First-principles data

formula, method, remark, reaction energy (electronic) [eV], "Gibbs reaction energy at 200 °C, all gases at 1 bar each [eV]", "Gibbs reaction energy at 300 °C, all gases at 1 bar each [eV]", "Gibbs reaction energy at 400 °C, all gases at 1 bar each [eV]"
reaction Mo(N(CH3)2)4(g) + 2 NH3(g) → Mo(s) + 2 CH3NCH2(g) + 4 CH3NH2(g), RPBE//rev-vdW-DF2, "this method missed its lab check, putting depositions too far uphill", 0.35, -2.17, -2.67, -3.16